DFT results

- polar orthorhombic (Pca21) ZrO2 with Sc on 12.5% of the cation sites and compensating vacancies on 3.12% of the O sites, stress-free, one quasi-random Zr28Sc4O62 cell: DFT-LDA (remark: the polar phase is strongly distorted) mean static dielectric constant at fixed strain 38.8, clamped static relative permittivity along a (long axis) 22.5, ε_22(0), electronic plus ionic, at fixed strain 30.5, ε_cc(0) at fixed strain, c being the polar axis 63.5
- polar Pca2₁ phase of Hf0.5Zr0.5O2 with 3.12 cat.% Ba and compensating vacancies on 1.56% of O sites, biaxially strained (+1%) (111) film, one Zr16Hf15BaO63 special quasi-random supercell, monodomain state, direction 1 the long axis and direction 3 the polar axis, with P measured from fluorite: r2SCAN+rVV10 (remark: not checked against measurements) stiffness tensor element c44 87 GPa, stiffness tensor element c55 80 GPa, stiffness tensor element c66 113 GPa
- wurtzite AlN with 25% B on the cation sublattice, the B atoms filling neighboring basal planes in turn, unstrained Al36B12N48 supercell: DFT (PBEsol) open-circuit longitudinal sound velocity along the c axis 11.50 km s⁻¹
- amorphous indium gallium zinc oxide with an atomic ratio of In:Ga:Zn = 1:1:2, Zn atom (bonded to 4 O at 1.90 to 2.04 Å), quenched structure 2, no defects: DFT (r2SCAN) (remark: such values missed their lab check; a learned potential made the glass; the sign means little, as η is near 1) ⁶⁷Zn C_Q -17.7 MHz, η_Q 0.98
- gaseous H2Se, name: hydrogen selenide: ωB97X-D3(BJ) net Hirshfeld charge on the Se atom -0.09 e, q_Hirshfeld per H atom 0.04 e
- rocksalt ZrP, r²SCAN geometry: HSE06 + Boltzmann transport with a constant relaxation time (remark: the same calculation in r2SCAN missed its lab check on Hall coefficients for a constant mean free path) low-field ordinary Hall constant at 295 K (positive if hole-like) -1.97 ×10⁻¹⁰ m³/C
- Ta3N5 [Cmcm], P(N), 8f site, 4-fold Ta coordination, ⟨d⟩ = 2.12 Å: r2SCAN with HSE06 band edges (remark: a further charge may be stable) highest stable charge state 6 e
- alpha-quartz SiO2, P(O), charge +1, spin 1, about C1 symmetry, nucleus: O with 2 Si at 1.62 to 1.63 Å, 2.87 Å from the atom with the most spin: r2SCAN on HSE06 geometries (remark: the ground state is unsure) eQV_zz/h at the ¹⁷O nucleus -4.65 MHz, ∫(ρ↑ − ρ↓) dV over the atom's Voronoi cell 0.064 electrons